Computed values

r2SCAN+rVV10//rev-vdW-DF2 run on adsorbed CH₃O on Ir(111) with preadsorbed CH₂CHCH₂ at 2.9 per nm², 1.03 nm² cell (remark: the same calculation in rev-vdW-DF2 missed its lab check on clean surfaces) finished: formation energy relative to CH₄(g), H₂O(g) and H₂(g) = 1.10 eV, adsorption energy difference from the bare surface (positive if weaker) = 0.00 eV
rev-vdW-DF2 run on CH₃O adsorbed on Ru(0001) precovered with 1.3 hfac per nm², 1.59 nm² cell, hfac: hexafluoroacetylacetonate (remark: this method missed its lab check on clean surfaces) finished: formation energy relative to CH₄(g), H₂O(g) and H₂(g) = 0.14 eV
r2SCAN+rVV10//rev-vdW-DF2 run on Al(acac) adsorbed on Rh(100), acac: acetylacetonate (remark: the same calculation in rev-vdW-DF2 missed its lab check) finished: formation energy taking Al(s), CH₄(g), H₂O(g) and H₂(g) as the reference states = 1.57 eV